Computed values

| crystal | space group | method | calculated excess of the least direct gap over the band gap in TASK [eV] |
|---|---|---|---|
| PtSeS | P3m1 | TASK | 0.47 |
| tetragonal SrMg2Ga2N4 | P4/m, #83 | TASK | 0.00 |
| monoclinic LiBaBO3 | P21/c, #14 | TASK | 0.00 |
| orthorhombic KAsO3 | P212121, #19 | TASK | 0.05 |